DFT results

| Crystal | Case | Theory | Remark | log10 of the net rate per site in s⁻¹ at 150 °C, for this reaction in the absence of competing ones | log10 of the net rate per site in s⁻¹ at 250 °C, for this reaction in the absence of competing ones | log10 of the net rate per site in s⁻¹ at 350 °C, for this reaction in the absence of competing ones |
|---|---|---|---|---|---|---|
| amorphous SiO2 with 4.1×10¹⁴ OH/cm² | reaction Mo(CO)6 → Mo(CO)5* + CO at a full inhibitor layer of 1,2,4-triazole (bound by triazole + OH* → C2H2N3* + H2O; 3.4 per nm²), less one molecule per cell,, cell footprint 1.45 nm², gas pressure set to 10 Pa | transition-state theory on ωB97M-V//r2SCAN+rVV10 | not checked against measurements; one patch of a glass that a learned potential made; the slab has a lower form; with estimated vibrations | -12.0 | -9.8 | -8.2 |
| NH2/NH-terminated amorphous Si3N4 (4.3 NH2/nm², 4.3 NH/nm²) | reaction Mo(CO)6 → Mo(CO)5* + CO at a full inhibitor layer of HCOOH (bound by HCOOH + NH2* → CHO2* + NH3; 4.3 per nm²), less one molecule per cell,, cell footprint 1.16 nm², gas pressure set to 10 Pa | transition-state theory on ωB97M-V//r2SCAN+rVV10 | not checked against measurements; its edge-sharing tetrahedra may be unusually reactive; one patch of a glass that a learned potential made; the slab has a lower form; with estimated vibrations | -8.4 | -6.7 | -5.6 |